Computed values

* diamond cubic Si (Fd-3m), interstitial Fe, charge +1, spin 3/2, about C3v symmetry, nucleus: Si with 4 Si at 2.35 to 2.39 Å and 1 Fe at 2.78 Å, 2.78 Å from the atom with the most spin, mean of 3 alike: DD-PBE0 on HSE06 geometries spin-up minus spin-down electron count in the atom's Voronoi cell -0.012 electrons